{"formula": "AsCa3Cu3PSb", "sg": "P-62c", "xc": "N12", "remark": "doubtful: it includes the strain energy of another functional's geometry", "mixing energy relative to Ca3Cu3As2Sb and Ca3Cu3P2Sb in the P-62m structure [meV per atom]": 1.380}